Relaxed structures from a DFT study of the etch step (*N)2SiF2 + CHF3(g) → (*N)SiF3 + *N(CHF2) (CHF3 breaking the Si-N back bond; once the site has reacted with 1 HF; the site also has a dative bond to *NH2) on β-Si3N4(0001) with 6.0 F and 6.0 NH per nm²

They can include metastable forms, forms that only their symmetry keeps from distorting, and reference structures, such as a clean host or a free molecule. Many lattices were held, and may come from another functional. Learned potentials proposed many of the starting structures, and made any amorphous part.

A slab (1 C, 13 F, 29 H, 60 N and 45 Si atoms), relaxed in r2SCAN+rVV10 with the first 60 atoms held:
148
Lattice="13.1581 0 0 -6.5791 11.3953 0 0 0 25" pbc="T T F"
H 10.907 0.976 6
H 6.859 1.361 6
H 1.971 1.461 6
H 4.328 4.775 6
H 0.28 5.159 6
H 8.55 5.26 6
H -2.251 8.573 6
H 6.859 8.958 6
H 1.971 9.058 6
H 4.546 1.866 6.36
H -0.657 2.727 6.36
H 9.269 3.005 6.359
H -2.033 5.664 6.36
H 5.922 6.525 6.36
H 2.689 6.803 6.359
H 4.546 9.463 6.36
H -0.657 10.323 6.36
H -3.89 10.602 6.359
N 8.772 0 7.197
Si 10.487 0.212 7.197
Si 7.731 1.379 7.197
Si 1.52 2.207 7.197
N -0.203 2.392 7.197
N 4.609 2.426 7.197
N 8.752 2.779 7.197
N 2.193 3.798 7.197
Si 3.908 4.011 7.197
Si 1.152 5.177 7.197
Si 8.099 6.006 7.197
N -1.97 6.225 7.197
N 6.376 6.191 7.197
N 2.173 6.577 7.197
N -4.386 7.597 7.197
Si -2.672 7.809 7.197
Si 7.731 8.975 7.197
Si 1.52 9.804 7.197
N -0.203 9.989 7.197
N 4.609 10.023 7.197
N -4.406 10.375 7.197
N 4.386 0 8.649
N 10.985 1.02 8.649
N 1.97 1.372 8.649
N 6.783 1.406 8.649
Si 5.059 1.591 8.649
Si -1.152 2.42 8.649
Si 9.251 3.586 8.649
N -2.193 3.799 8.649
N 4.406 4.818 8.649
N 0.203 5.205 8.649
N 8.549 5.171 8.649
Si -1.52 5.389 8.649
Si 5.427 6.218 8.649
Si 2.672 7.384 8.649
N 4.386 7.597 8.649
N -2.173 8.617 8.649
N 1.97 8.969 8.649
N 6.782 9.003 8.649
Si 5.059 9.188 8.649
Si -1.152 10.017 8.649
Si -3.908 11.183 8.649
N 8.76 0.022 10.089
Si 10.474 0.213 10.088
Si 7.729 1.408 10.099
N -0.221 2.404 10.109
N 4.617 2.417 10.095
N 8.75 2.815 10.111
Si 3.905 3.998 10.109
Si 1.167 5.17 10.107
Si 8.085 5.999 10.09
N -1.929 6.221 10.113
N 6.357 6.169 10.103
N 2.167 6.596 10.106
N 8.777 7.577 10.098
Si -2.67 7.799 10.086
Si 7.737 8.952 10.081
Si 1.514 9.831 10.075
N -0.21 9.981 10.091
N 4.615 10.027 10.099
N -4.348 10.311 10.062
Si 1.519 2.16 10.159
N 2.19 3.777 10.172
N 10.851 1.092 11.528
N 1.981 1.279 11.533
N 6.775 1.414 11.539
Si -1.205 2.41 11.523
N 8.599 5.217 11.535
Si 2.661 7.456 11.543
N -2.211 8.644 11.525
N 6.777 8.901 11.514
N 1.998 9.04 11.514
Si -3.826 11.174 11.456
Si 5.055 1.607 11.573
Si 9.239 3.615 11.584
N 4.349 4.838 11.564
N 0.247 5.164 11.588
Si -1.486 5.402 11.584
Si 5.413 6.222 11.57
Si 5.061 9.205 11.571
Si -1.123 9.992 11.561
N -2.183 3.817 11.699
N 4.378 7.609 11.654
N -2.145 11.379 11.662
F 13.112 0.019 11.916
N -0.089 2.313 12.936
N 4.512 2.482 12.929
H 0.632 3.042 12.935
N 6.467 6.204 12.918
N -1.968 6.322 12.945
N -0.132 9.923 12.945
N 4.486 10.083 12.926
N -4.535 10.436 12.926
Si 10.407 0.254 12.967
Si 0.961 0.746 13.023
Si 7.688 1.395 12.996
N 8.65 2.79 12.96
Si 3.937 4.058 13.045
Si 8.146 6.056 12.964
N 2.06 6.716 12.954
Si -2.674 7.851 12.971
Si 7.692 8.936 12.951
Si 1.557 9.838 12.978
N 8.725 0.041 13.133
Si 1.141 5.329 13.056
N -4.364 7.648 13.115
N 2.253 4.093 13.593
H 4.146 1.877 13.659
H -3.879 10.49 13.707
H -0.621 2.397 13.804
H 9.079 3.078 13.832
H -1.966 5.799 13.813
H 6.001 6.372 13.801
H 2.614 6.912 13.783
H 4.525 9.579 13.804
H -0.594 10.213 13.8
F 2.099 1.324 14.066
F 10.863 1.178 14.189
F 4.623 4.9 14.218
F 0.062 5.241 14.234
F -2.25 8.733 14.232
F 6.735 8.895 14.214
F 0.091 0.167 14.288
F 6.726 1.362 14.26
F 8.652 5.262 14.251
F 2.062 9.057 14.272
C 2.154 3.843 15.005
H 1.234 3.339 15.307
F 3.211 3.108 15.444
F 2.224 5.025 15.722

A slab (1 C, 13 F, 29 H, 60 N and 45 Si atoms), relaxed in r2SCAN+rVV10 with the first 60 atoms held:
148
Lattice="13.1581 0 0 -6.5791 11.3953 0 0 0 25" pbc="T T F"
H 10.907 0.976 6
H 6.859 1.361 6
H 1.971 1.461 6
H 4.328 4.775 6
H 0.28 5.159 6
H 8.55 5.26 6
H -2.251 8.573 6
H 6.859 8.958 6
H 1.971 9.058 6
H 4.546 1.866 6.36
H -0.657 2.727 6.36
H 9.268 3.005 6.359
H -2.033 5.664 6.36
H 5.922 6.525 6.36
H 2.69 6.803 6.359
H 4.546 9.463 6.36
H -0.657 10.323 6.36
H -3.89 10.602 6.359
N 8.772 0 7.197
Si 10.487 0.212 7.197
Si 7.731 1.378 7.197
Si 1.52 2.207 7.197
N -0.203 2.392 7.197
N 4.609 2.426 7.197
N 8.752 2.779 7.197
N 2.193 3.798 7.197
Si 3.908 4.011 7.197
Si 1.152 5.177 7.197
Si 8.099 6.006 7.197
N -1.97 6.225 7.197
N 6.376 6.19 7.197
N 2.173 6.577 7.197
N -4.386 7.597 7.197
Si -2.672 7.809 7.197
Si 7.731 8.975 7.197
Si 1.52 9.804 7.197
N -0.203 9.989 7.197
N 4.609 10.023 7.197
N -4.406 10.375 7.197
N 4.386 0 8.649
N 10.985 1.02 8.649
N 1.97 1.372 8.649
N 6.782 1.406 8.649
Si 5.059 1.591 8.649
Si -1.152 2.42 8.649
Si 9.251 3.586 8.649
N -2.193 3.798 8.649
N 4.406 4.818 8.649
N 0.203 5.205 8.649
N 8.549 5.171 8.649
Si -1.52 5.39 8.649
Si 5.427 6.218 8.649
Si 2.672 7.384 8.649
N 4.386 7.597 8.649
N -2.173 8.617 8.649
N 1.97 8.969 8.649
N 6.782 9.003 8.649
Si 5.059 9.188 8.649
Si -1.152 10.017 8.649
Si -3.908 11.183 8.649
N 8.758 0.024 10.09
Si 10.473 0.214 10.089
Si 7.727 1.41 10.1
N -0.221 2.405 10.109
N 4.617 2.418 10.096
N 8.751 2.815 10.112
Si 3.901 3.998 10.11
Si 1.166 5.172 10.111
Si 8.085 5.996 10.092
N -1.93 6.22 10.113
N 6.356 6.16 10.105
N 2.169 6.596 10.103
N 8.777 7.573 10.099
Si -2.67 7.799 10.087
Si 7.74 8.95 10.079
Si 1.513 9.833 10.074
N -0.21 9.979 10.092
N 4.616 10.029 10.099
N -4.344 10.307 10.059
Si 1.518 2.159 10.158
N 2.186 3.778 10.176
N 10.853 1.091 11.528
N 1.985 1.274 11.524
N 6.773 1.421 11.543
Si -1.199 2.405 11.529
N 8.598 5.213 11.537
Si 2.678 7.463 11.528
N -2.209 8.64 11.528
N 6.782 8.898 11.512
N 2.002 9.042 11.511
Si -3.823 11.169 11.454
Si 5.051 1.611 11.578
Si 9.244 3.611 11.584
N 4.335 4.839 11.568
N 0.247 5.183 11.6
Si -1.49 5.401 11.585
Si 5.411 6.215 11.571
N 4.391 7.611 11.641
Si 5.07 9.208 11.568
Si -1.123 9.991 11.563
N -2.179 3.814 11.699
N -2.143 11.38 11.664
F 13.118 0.017 11.923
N -0.08 2.31 12.933
N 4.497 2.489 12.934
H 0.641 3.041 12.941
N 6.462 6.186 12.923
N -1.979 6.313 12.948
N 2.106 6.719 12.94
Si 7.697 8.933 12.948
N -0.129 9.92 12.944
N 4.488 10.078 12.925
N -4.525 10.421 12.917
Si 10.412 0.251 12.967
Si 0.975 0.749 13.024
Si 7.691 1.395 12.997
N 8.658 2.786 12.962
Si 3.896 4.056 13.045
Si 8.143 6.048 12.967
Si -2.677 7.845 12.973
Si 1.56 9.836 12.977
N 8.728 0.039 13.132
Si 1.143 5.367 13.06
N -4.367 7.639 13.118
H 4.102 1.876 13.643
N 2.208 4.089 13.603
H -3.874 10.484 13.7
H -0.585 2.394 13.816
H 9.102 3.062 13.831
H -1.985 5.787 13.814
H 5.997 6.358 13.805
H 2.66 6.943 13.759
H 4.595 9.604 13.814
H -0.589 10.212 13.799
F 2.159 1.285 14.034
F 10.871 1.165 14.192
F 4.552 4.925 14.227
F -2.249 8.726 14.234
F 6.734 8.893 14.208
F 0.118 0.169 14.293
F 6.728 1.363 14.26
F 8.646 5.256 14.257
F 0.13 5.441 14.289
F 2.054 9.053 14.276
C 2.123 3.879 15.034
F 0.982 3.213 15.374
F 3.169 3.119 15.464
H 2.136 4.799 15.63

A slab (1 C, 13 F, 29 H, 60 N and 45 Si atoms), relaxed in r2SCAN+rVV10 with the first 60 atoms held:
148
Lattice="13.1581 0 0 -6.5791 11.3953 0 0 0 25" pbc="T T F"
H 10.907 0.976 6
H 6.859 1.361 6
H 1.971 1.461 6
H 4.328 4.775 6
H 0.28 5.159 6
H 8.55 5.26 6
H -2.251 8.573 6
H 6.859 8.958 6
H 1.971 9.058 6
H 4.546 1.866 6.36
H -0.657 2.727 6.36
H 9.269 3.005 6.359
H -2.033 5.664 6.36
H 5.922 6.525 6.36
H 2.689 6.803 6.359
H 4.546 9.463 6.36
H -0.657 10.323 6.36
H -3.89 10.602 6.359
N 8.772 0 7.197
Si 10.487 0.212 7.197
Si 7.731 1.379 7.197
Si 1.52 2.207 7.197
N -0.203 2.392 7.197
N 4.609 2.426 7.197
N 8.752 2.779 7.197
N 2.193 3.798 7.197
Si 3.908 4.011 7.197
Si 1.152 5.177 7.197
Si 8.099 6.006 7.197
N -1.97 6.225 7.197
N 6.376 6.191 7.197
N 2.173 6.577 7.197
N -4.386 7.597 7.197
Si -2.672 7.809 7.197
Si 7.731 8.975 7.197
Si 1.52 9.804 7.197
N -0.203 9.989 7.197
N 4.609 10.023 7.197
N -4.406 10.375 7.197
N 4.386 0 8.649
N 10.985 1.02 8.649
N 1.97 1.372 8.649
N 6.783 1.406 8.649
Si 5.059 1.591 8.649
Si -1.152 2.42 8.649
Si 9.251 3.586 8.649
N -2.193 3.799 8.649
N 4.406 4.818 8.649
N 0.203 5.205 8.649
N 8.549 5.171 8.649
Si -1.52 5.389 8.649
Si 5.427 6.218 8.649
Si 2.672 7.384 8.649
N 4.386 7.597 8.649
N -2.173 8.617 8.649
N 1.97 8.969 8.649
N 6.782 9.003 8.649
Si 5.059 9.188 8.649
Si -1.152 10.017 8.649
Si -3.908 11.183 8.649
N 8.779 0.016 10.09
Si 10.495 0.211 10.101
Si 7.733 1.387 10.087
Si 1.487 2.183 10.122
N 4.619 2.416 10.099
N 8.724 2.799 10.088
Si 3.905 3.997 10.108
Si 1.156 5.177 10.114
Si 8.074 6.006 10.09
N -1.927 6.246 10.087
N 6.349 6.186 10.101
N 2.173 6.588 10.098
N 8.775 7.58 10.108
Si -2.667 7.805 10.085
Si 7.741 8.958 10.082
Si 1.523 9.828 10.078
N -0.202 9.976 10.091
N 4.632 10.026 10.1
N -4.348 10.316 10.058
N -0.241 2.393 10.17
N 2.186 3.773 10.186
N 2.011 1.22 11.482
N 6.796 1.385 11.533
Si 9.189 3.63 11.536
N 10.876 3.882 11.483
N 8.502 5.199 11.54
Si -1.505 5.411 11.544
Si 2.668 7.442 11.536
N -2.189 8.615 11.53
N 2.017 9.033 11.513
N 6.807 8.982 11.532
Si -3.802 11.055 11.513
N 10.937 1.036 11.56
Si 5.081 1.591 11.562
Si -1.293 2.488 11.613
N 4.345 4.841 11.559
N 0.229 5.172 11.578
Si 5.404 6.222 11.564
N 4.386 7.612 11.636
Si 5.086 9.195 11.563
Si -1.114 9.972 11.567
N -2.128 11.372 11.644
C 1.439 1.487 12.711
H 1.087 2.496 12.823
N 4.566 2.499 12.911
N 8.706 2.752 12.926
N 6.419 6.221 12.937
N -1.982 6.288 12.928
N 2.079 6.664 12.919
N -0.118 9.91 12.95
N 4.589 10.077 12.932
N -4.299 10.19 12.887
Si 10.457 0.214 13.002
F 0.352 0.624 12.957
Si 7.731 1.366 12.976
Si 3.944 4.061 13.04
Si 1.136 5.276 13.048
Si 8.092 6.007 12.991
Si -2.699 7.82 12.975
Si 7.753 8.919 12.968
Si 1.569 9.818 12.978
N 8.762 0.011 13.12
N 8.774 7.56 13.148
N -0.772 2.87 13.218
H -1.46 3.472 13.646
N 2.28 4.083 13.605
H -3.828 10.456 13.742
F 2.272 1.244 13.789
H 4.481 1.942 13.754
H 9.058 3.108 13.807
H -1.874 5.809 13.814
H 5.947 6.451 13.803
H 2.575 6.912 13.77
H 4.688 9.582 13.811
H -0.592 10.137 13.817
H -0.517 2.171 13.896
F 6.766 1.363 14.243
F 6.803 8.989 14.244
F 10.909 0.928 14.348
F 4.633 4.826 14.27
F 8.561 5.161 14.26
F 0.166 5.384 14.316
F -2.213 8.634 14.259
F 2.086 9.024 14.26
Si 2.158 3.685 15.262
F 0.848 2.903 15.641
F 3.381 2.78 15.681
F 2.214 4.956 16.189
